DFT results

Compound	Space group	System	Functional	E_form [eV atom⁻¹]	experimental value
NiMnS2	P3m1	-	r2SCAN	-0.7	-
AgAuF4	P4/mbm	-	rev-vdW-DF2	-1.1	-
Au3Cr2F12	P-31m	-	r²SCAN+U	-1.9	-
NiMo2O7	R-3	-	r²SCAN+U	-1.8	-
SrLa2O4	I-42d	-	r2SCAN	-3.4	-
Sc2Co3Si	P63/mmc	-	PBE	-0.6	-
La3CoO	P-3m1	-	r2SCAN	-1.1	-
LaNiI	P-3m1	-	r²SCAN+rVV10	-1.0	-
LuAuO2	P63/mmc	-	PBE	-2.2	-
Ba2MnI2F4	I4/mmm	-	r²SCAN+rVV10	-3.0	-
RbBiCo2O6	P312	no spin	r²SCAN+rVV10	-1.4	-
K2NpO4	I4/mmm	-	PBE	-2.5	K2NpO4 (phase not stated): formation enthalpy = -1784.3 kJ/mol (298.15 K)
Ag2BaTe2	Pnma	-	r2SCAN	-0.9	-
Cr3Si-type Ti3Hg	-	-	PBE	-0.1	-
TlAgAlF5	Amm2	-	r2SCAN	-2.6	-
Ru4Pt4Sb	Cmmm	-	r2SCAN	-0.1	-
CsPd3Se3S	P3m1	-	r2SCAN	-0.6	-
RbTiCl3	Cmcm	-	r²SCAN+rVV10	-2.1	RbTiCl3 (phase not stated): formation enthalpy = -246.6 kcal/mol
Cs2Zn3TeS3	Pna21	-	HSEsol	-1.0	-
hexagonal Laves phase LuOs2	-	no spin	r2SCAN	-0.4	-
LuAgIn	P-62m	-	r2SCAN	-0.4	-
YIrB	P213	-	PBE	-0.7	-
SrRhPt2Si2	Cmmm	-	r2SCAN	-0.9	-
NaLa2Ir	P4/mmm	no spin	r2SCAN	-0.3	-